Computed values

- LaCuO3 [R-3c], -0.5% biaxial strain in the (0001) plane: r²SCAN density of states within about 0.2 eV of the Fermi level 0.257 states/eV per atom, energy relative to the unstrained cell 0.598 meV/atom, mean in-plane stress, positive in tension -1.405 GPa
- InLa4Te2S [I4/mmm]: PET-OMat-S (machine-learned potential) energy of formation -1.40 eV/atom
- AlPtCoRh [Pmmm], UUD spin structure: GGA-PBEsol mean distance to the nearest neighbour 2.590 Å
- FeNiP [P-62m]: WC density of states within about 0.2 eV of the Fermi level 0.621 states/eV per atom, spin polarisation near the Fermi level -70.79 %, largest spin moment on one atom 1.306 μB
- NiMo3V4 [P4/mmm]: PET-OMat-S (machine-learned potential) elastic constant C44 33.34 GPa, Poisson's ratio (Hill average) 0.386, longitudinal speed of sound in a polycrystal 5.792 km/s, transverse speed of sound in a polycrystal 2.499 km/s, elastic Debye temperature 349.1 K
- Hf5Ti3W6 [Pm]: PET-OMat-S (machine-learned potential) shear modulus (Hill average) 36.20 GPa, Young's modulus (Hill average) 100.6 GPa, Poisson's ratio (Hill average) 0.389, longitudinal speed of sound in a polycrystal 3.761 km/s, transverse speed of sound in a polycrystal 1.601 km/s, elastic Debye temperature 205.7 K
- Sc5SbS4Te5 [P3m1]: r2SCAN+D3(BJ) density 4.664 g/cm³, mean distance to the nearest neighbour 2.726 Å, lattice constant a 3.970 Å, lattice constant c 29.03 Å, mean distance from the Sc site to its first shell of neighbours 2.706 Å
- Zn2SrK2Se3S [P1], 41% unlike-species pairs, P1 ordering: GGA-PBEsol (remark: doubtful: it relaxed to a cell whose proportions differ from the given one's by over 8%) volume 26.9 Å³/atom
- Y6CAs2S3 [C2/m]: vdW-DF-C09 (remark: doubtful: it includes the strain energy of another functional's geometry) energy of formation -1.86 eV/atom
- CuNi2Co2 [R3m]: MACE-MPA-0 (machine-learned potential) (remark: without LO-TO splitting) top optical phonon 260 cm-1
- Pd4Co3Fe8Mn [P4mm]: GGA-PBEsol transverse speed of sound in a polycrystal 2.922 km/s, elastic Debye temperature 425.3 K
- TiMoS2Te2 [P-6m2]: rev-vdW-DF2 density of states within about 0.2 eV of the Fermi level 0.721 states/eV per atom, spin polarisation near the Fermi level 24.80 %, largest spin moment on one atom 0.172 μB